Computed values

When an O atom (bonded to 2 In and 1 Ga; 2.97 Å from the defect) at interstitial H (charge -1; as a hydroxyl; nearest metals Ga at 2.3 Å, Ga at 2.6 Å, In at 2.9 Å, Ga at 2.9 Å and Zn at 3.0 Å) in melt-quenched amorphous InGaZnO4 (quench rate 270 K/ps) is calculated with r²SCAN (remark: such values missed their lab check; a learned potential made the glass; metals trap two of the electrons, and in HSE06 such forms are almost never as stable as charge +1; includes a lasting rearrangement of the glass), the C_Q(¹⁷O) is 5.43 MHz and the electric field gradient asymmetry parameter is 0.55.
We ran DD-r2SCAN on Sb_Si-N_i in diamond cubic Si [Fd-3m, no. 227] (net spin 1 μB at charge +1 and 0 μB at charge 0) and found that its generalized coordinate change ΔQ, charge states +1/0 is 4.72 amu^½ Å and its maximum ionic displacement between the +1 and 0 charge states is 0.30 Å.
We ran harmonic transition-state theory on r2SCAN+rVV10//rev-vdW-DF2 on the elementary step *NH3 + *F → *NH2 + *HF on the Si-terminated (011) surface of IrSi (b < a < c setting) (remark: the same calculation in rev-vdW-DF2 missed its lab check on barriers; no saddle was found on the path) and found that its log10 k_fwd (s⁻¹ per site, unit coverages) at 200 °C is -5.1, its log10 k_fwd (s⁻¹ per site, unit coverages) at 300 °C is -2.0 and its log10 k_fwd (s⁻¹ per site, unit coverages) at 400 °C is 0.2.
We ran optB88-vdW//rev-vdW-DF2 on the reaction MoI4(g) + SiH4(g) → Mo(s) + SiI4(g) + 2 H2(g) (remark: this method missed its lab check, putting depositions too far uphill) and found that its electronic energy change of the reaction, ΔE is -1.47 eV, its ΔG_rxn (200 °C, each gas at 1 bar) is -1.84 eV, its ΔG_rxn (300 °C, each gas at 1 bar) is -1.91 eV and its ΔG_rxn (400 °C, each gas at 1 bar) is -1.98 eV.
When interstitial O in LiAl [Fd-3m] is calculated with RPBE + defect scattering theory (remark: not checked against measurements), the residual resistivity per atomic percent in the dilute limit is 79.9 μΩ cm per at.%.
We ran RPBE on Ru [P63/mmc, no. 194] (under a constant hydrostatic tension of 2 GPa, in shear on (0001) along [1-100], other stresses relaxed, stress and strain counted from the hydrostatic state) (remark: not checked against measurements) and found that its τ_ideal (true shear stress, first peak) is 15.5 GPa and its engineering shear strain γ at the ideal shear strength is 12.2 %.
We ran ωB97M-V//ωB97X-D3(BJ) on the gas-phase dissociative electron attachment e⁻ + CF2=CFCH=CH2 → CH2CCFCF2⁻ + H (parent molecule: 1,1,2-trifluoro-1,3-butadiene) (remark: not checked against measurements) and found that its thermochemical threshold Eth(0 K) is 3.01 eV.
We ran r2SCAN + T-matrix and Boltzmann transport on the point defect Ti_Ga in monoclinic Ga2O3 (octahedral Ga site, charge +1, no free-carrier scattering, 1e20 defects/cm³, averaged over directions) (remark: this method missed its lab check on dopants that give free carriers; the defect's scattering is probably a little low; the change in the bonds probably reaches beyond the atoms calculated; probably a little high, from the phonon mesh) and found that its relative reduction in κph (300 K) is 4.3 % and its increase in thermal resistivity at room temperature is 2.4 m K/kW.
When an F atom (bonded to 2 W of the surface; one of 2 alike) of reacted XeF2 (split into Xe (on W) and 2 × F (on W)) on pristine W(110) (coverage 0.88 per nm²) is calculated with RPBE ΔSCF on r2SCAN+rVV10 geometries (remark: its lab check passed, but had no case like this; other products may be lower), the F 1s core-electron binding energy (CEBE) from EF on a scale anchored to one measured line is 684.39 eV.
We ran r2SCAN+rVV10 on Pd adatom on a free-standing 1H-MoTe2 monolayer containing a single top-layer Te vacancy (where it lands from above) (remark: this method missed its lab check) and found that its height relative to the layer mid-plane (negative below) is 1.67 Å.
We ran r2SCAN on r2SCAN+rVV10 geometries on an N atom (bonded to 2 C and Si, and to Si of the surface) of intact adsorbed SiH3(NiPr2) on dried amorphous SiO2, with strained, exposed Si and 1.4 free OH per nm² (coverage 0.69 per nm²) (remark: one small patch, and a learned potential made the glass; the surface is metastable, as it has a lower form; at best metastable, as a reacted form is lower) and found that its N Bader charge (ground state) is -1.54 e, its Bader charge on N in the core-hole state, including the charge of the hole is -1.34 e and its adsorbate's uptake of Bader electrons in response to core ionisation (overstates the charge transfer) is 0.15.
When the gas-phase dissociative ionization e⁻ + PtO3 → PtO2 + O⁺ + 2 e⁻ is calculated with ωB97M-V//ωB97X-D3(BJ) (remark: not checked against measurements; unsure, as CCSD(T) disagrees), the thermochemical threshold Eth(0 K) is 16.13 eV.
When the etch step CH2F2(g) → CH2F (on 1 O) + F (on 1 Al) (CH2F2 breaking its C-F bond) on bare α-Al2O3(0001) (1.37 nm² cell) is calculated with transition-state theory on HSE06-D3(BJ)//r2SCAN+rVV10 (remark: not checked against measurements), the log10 reaction rate (s⁻¹ per free site, from gas, 1 Torr, 250 °C) is 0.1, the log10 reaction rate (s⁻¹ per free site, from gas, 1 Torr, 600 °C) is 0.6, the base-10 logarithm of the first-order rate constant in s⁻¹ for reaction of the adsorbed reactant at 25 °C is -2.9, the base-10 logarithm of the first-order rate constant in s⁻¹ for reaction of the adsorbed reactant at 250 °C is 3.5 and the base-10 logarithm of the first-order rate constant in s⁻¹ for reaction of the adsorbed reactant at 600 °C is 6.9.
We ran r2SCAN + T-matrix and Boltzmann transport on the point defect Mg_Al in zinc blende AlAs (charge -1, no free-carrier scattering, 1e20 defects/cm³) (remark: this method missed its lab check on dopants that give free carriers; the defect's scattering is probably a little low) and found that its phononic thermal conductivity kph at 200 K is 79.1 W/m·K, its phononic thermal conductivity kph at 400 K is 42.6 W/m·K and its phononic thermal conductivity kph at 600 K is 29.1 W/m·K.
When the point defect Ir_Si in beta-SiC is calculated with r2SCAN with HSE06 band edges (remark: such peaks were too low in GaN), the peak emission energy Eem for hole capture at charge 0 (if radiative) is 1.74 eV.
We ran r²SCAN on oxygen vacancy near the a-HfO2/a-InGaZnO4 interface (2.0 Å into the amorphous InGaZnO4 from interface 2, at a site bonded to 2 Ga + 1 In + 1 Zn, Fermi level at the VBM of amorphous InGaZnO4, against O2 molecules) (remark: one site in one model; a nearby site is lower; a lower state of another sort isn't counted; not converged with the cell's size; a lower structure may be missing; not checked against measurements) and found that its formation energy for a defect charge of +2 is 0.12 eV.
When the third transition state in the aqueous cleavage of the Si-Si bond of SiH(OH)-SiH2 in the ring SiH(OH)(SiH2)3 (a cluster model of amorphous silicon) by HF (3 further explicit waters, etchant at 1 mol/L, associative path; at this point: H transfer) is calculated with B3LYP-D4/C-PCM, the interatomic distance r(Si-Si) for the bond to the departing group is 4.260 Å and the imaginary frequency magnitude is 811 1/cm.
When gaseous SiHClBr2⁻ (doublet, anion of: dibromochlorosilane) is calculated with ωB97X-D3(BJ), the net Hirshfeld spin population at the Cl site is 0.06 and the Hirshfeld spin population on each Br atom is 0.20.
We ran RPBE on r2SCAN geometries on Al on W's site in amorphous Ni55W45 (mean over sites) (remark: not checked against measurements; a learned potential made the glass; only 1 site gave a value) and found that its E_sub (vs. bulk Al and bulk W) is -0.54 eV.
We ran ωB97M-V/SMD//B3LYP-D4 on the second transition state in the aqueous cleavage of the Si-Si bond of Si(SiH3)F2-SiH3 (a cluster model of silicon) by OH⁻ (3 further explicit waters, etchant at 1 mol/L, associative path; at this point: Si-Si breaks) and found that its Si(central)–Si(leaving) Wiberg index is 0.20, its IAO charge on the central Si atom is 1.55 e and its IAO charge on the leaving Si is -0.25 e.
We ran r2SCAN+rVV10 on an adsorbed iridium cluster of 3 atoms on clean RuAl(110) (lowest form found, unreacted with the surface) (remark: this method missed its lab check; the program warned about an electronic state; the slab's magnetism may be an artefact) and found that its binding energy per atom relative to isolated adatoms (positive = bound) is 0.48 eV, its reaction energy for cluster(N) → cluster(N−1) + isolated adatom, all adsorbed is 0.59 eV, its excess energy per atom relative to the bulk metal is 1.04 eV and its per-atom atomisation energy of the adsorbed cluster into gas-phase atoms, leaving the clean slab is 6.54 eV.
We ran harmonic transition-state theory on optB88-vdW//rev-vdW-DF2 on the elementary step AlH2Cl* → AlHCl* + H* on the Al-terminated (110) surface of γ-TiAl (remark: the same calculation in rev-vdW-DF2 missed its lab check on barriers; a bond is so stretched that an adsorbate may be little more than its pieces) and found that its log₁₀ of the forward rate constant kf (s⁻¹) at 200 °C is 11.3, its log₁₀ of the forward rate constant kf (s⁻¹) at 300 °C is 11.5 and its log₁₀ of the forward rate constant kf (s⁻¹) at 400 °C is 11.7.
We ran ωB97M-V//ωB97X-D3(BJ) on gaseous AsH(OMe) (name: hydrido(methoxo)arsenic) (remark: not checked against measurements) and found that its VIE is 8.12 eV, its IP_ad is 7.91 eV, its EA_vert is 0.74 eV, its adiabatic electron affinity is 1.01 eV and its VDE (anion) is 1.20 eV.
When La,Al-codoped polar orthorhombic (Pca2_1) ZrO2 with La on 3.12% and Al on 3.12% of the cation sites and compensating vacancies on 1.56% of the O sites (stress-free, one quasi-random Zr30LaAlO63 cell, uniform polarization reversal with oxygen crossing the cation planes, through Pbcm) is calculated with LDA (remark: not checked against measurements), the energy barrier for polarization reversal is 121.3 meV per formula unit, the relative energy of the reversed state (initial state = 0, dopants not redistributed) is 0.4 meV per formula unit and the Ps = ΔP/2 along the c axis is 67.0 μC/cm².